Calculated properties

Q: What does r2SCAN+U give for CaMo2O4 [Fd-3m]?
A: The compression modulus is 148 GPa.

Task: estimate the r2SCAN+rVV10 result for CuC2O2N2H10Cl2 [P-1].
Answer: compression modulus 22 GPa

Q: What does r²SCAN give for La2Pd8B [No. 38]?
A: The compression modulus is 131 GPa.

Task: estimate the r2SCAN+rVV10 result for In2TeS4 [I4/m].
Answer: compression modulus 27 GPa

Task: estimate the r2SCAN+U result for Ba2CoInO5 [P21].
Answer: compression modulus 78 GPa

Task: estimate the r2SCAN+rVV10 result for C14H14OSe [No. 2].
Answer: compression modulus 12 GPa

Task: estimate the r²SCAN result for Sr2Pd4AlSn3 [P-4m2].
Answer: compression modulus 83 GPa

Task: estimate the r²SCAN result for TiCuAl [Cmcm].
Answer: compression modulus 135 GPa